First-principles data

rhombohedral BiGa4P3 in R3m by PET-OMAD-S (machine-learned potential) → shear modulus (Hill average) 28.85 GPa, Young's modulus (Hill average) 75.50 GPa, elastic constant C11 106.1 GPa, elastic constant C12 48.51 GPa, elastic constant C13 39.70 GPa, elastic constant C33 124.1 GPa
cubic zirconium disulfide in Fd-3m by PET-OMAD-S (machine-learned potential) → shear modulus (Hill average) 27.79 GPa, Young's modulus (Hill average) 68.58 GPa, elastic constant C11 69.49 GPa, elastic constant C12 29.71 GPa, elastic constant C44 34.77 GPa, Poisson's ratio (Hill average) 0.234
orthorhombic Mg2PbS2Se in Cmc21 by PET-MAD-S 1.6 (machine-learned potential) → shear modulus (Hill average) 10.08 GPa, Young's modulus (Hill average) 28.19 GPa, Poisson's ratio (Hill average) 0.398, longitudinal speed of sound in a polycrystal 3.809 km/s, transverse speed of sound in a polycrystal 1.570 km/s, elastic Debye temperature 176.4 K
tetragonal intermetallic Lu5Co4Cu in P4/mmm by PET-OMat-S (machine-learned potential) → shear modulus (Hill average) 46.44 GPa, Young's modulus (Hill average) 119.2 GPa, elastic constant C11 159.0 GPa, elastic constant C12 56.99 GPa, elastic constant C13 59.02 GPa, elastic constant C33 160.4 GPa
HfNbCSn in P63mc by MACE-MPA-0 (machine-learned potential) → shear modulus (Hill average) 93.24 GPa, Young's modulus (Hill average) 238.0 GPa, elastic constant C11 298.1 GPa, elastic constant C12 129.1 GPa, elastic constant C13 109.2 GPa, elastic constant C33 304.4 GPa
hexagonal AgAl3CuNiZr3 in P-6 by EAM (force field) → shear modulus (Hill average) 17.24 GPa, Young's modulus (Hill average) 49.02 GPa, elastic constant C11 116.6 GPa, elastic constant C12 90.25 GPa, elastic constant C13 109.5 GPa, elastic constant C33 128.2 GPa
hexagonal ordered Fr3OI0.5Br0.5 in P-6m2 by PET-MAD-S 1.6+D3(BJ) (machine-learned potential) → shear modulus (Hill average) 3.56 GPa, Young's modulus (Hill average) 9.53 GPa, highest zone-centre vibration of the computed cell 332.4 cm⁻¹, energy of mixing from Fr3OI and Fr3OBr in the P63/mmc structure 1.333 meV/atom, Poisson's ratio (Hill average) 0.338, longitudinal speed of sound in a polycrystal 1.516 km/s
CsInCl2 in R-3m by PET-MAD-S 1.6 (machine-learned potential) → shear modulus (Hill average) 6.21 GPa, Young's modulus (Hill average) 16.61 GPa, elastic constant C11 24.52 GPa, elastic constant C12 11.56 GPa, elastic constant C13 14.75 GPa, elastic constant C33 21.91 GPa
hexagonal intermetallic MgYCu2 in P63/mmc by PET-OMAD-S (machine-learned potential) → shear modulus (Hill average) 32.47 GPa, Young's modulus (Hill average) 85.02 GPa, elastic constant C11 114.9 GPa, elastic constant C12 53.81 GPa, elastic constant C13 50.45 GPa, elastic constant C33 130.2 GPa
Ba2TiPtO6 in Fm-3m by DFT-LDA → shear modulus (Hill average) 106.1 GPa, Young's modulus (Hill average) 270.2 GPa, elastic constant C11 347.4 GPa, elastic constant C12 124.3 GPa, elastic constant C44 102.7 GPa
rhombohedral As2Ga2In5P5 in R3m by PET-MAD-S 1.6 (machine-learned potential) → shear modulus (Hill average) 32.42 GPa, Young's modulus (Hill average) 83.27 GPa, elastic constant C11 112.2 GPa, elastic constant C12 42.82 GPa, elastic constant C13 34.92 GPa, elastic constant C33 129.1 GPa
cubic Sr4As (strontium arsenide) in Pm-3m by HSE06 hybrid DFT → shear modulus (Hill average) 11.42 GPa, Young's modulus (Hill average) 28.90 GPa, elastic constant C11 44.24 GPa, elastic constant C12 8.70 GPa, elastic constant C44 8.43 GPa, Poisson's ratio (Hill average) 0.266
NaLi5Br2I4 in Cmmm by DFT (PBEsol) → shear modulus (Hill average) 13.96 GPa, Young's modulus (Hill average) 34.63 GPa, highest zone-centre vibration of the computed cell 271.6 cm⁻¹, Poisson's ratio (Hill average) 0.240, longitudinal speed of sound in a polycrystal 3.189 km/s, transverse speed of sound in a polycrystal 1.865 km/s
orthorhombic CuGa2Mo2Ni2Ru in C222 by PET-OMat-S (machine-learned potential) → shear modulus (Hill average) 52.58 GPa, Young's modulus (Hill average) 144.3 GPa, Poisson's ratio (Hill average) 0.372, longitudinal speed of sound in a polycrystal 5.231 km/s, transverse speed of sound in a polycrystal 2.360 km/s, elastic Debye temperature 332.9 K
monoclinic MgPbSn4Se6 (magnesium lead tin selenide) in P2/m by SevenNet-l3i5 (machine-learned potential) → shear modulus (Hill average) 21.70 GPa, Young's modulus (Hill average) 56.76 GPa, Poisson's ratio (Hill average) 0.308, longitudinal speed of sound in a polycrystal 3.608 km/s, transverse speed of sound in a polycrystal 1.902 km/s, elastic Debye temperature 210.5 K
orthorhombic intermetallic RhNiAg4 in Pmmm by SevenNet-0 (machine-learned potential) → shear modulus (Hill average) 14.14 GPa, Young's modulus (Hill average) 40.70 GPa, Poisson's ratio (Hill average) 0.439, longitudinal speed of sound in a polycrystal 3.582 km/s, transverse speed of sound in a polycrystal 1.178 km/s, elastic Debye temperature 158.1 K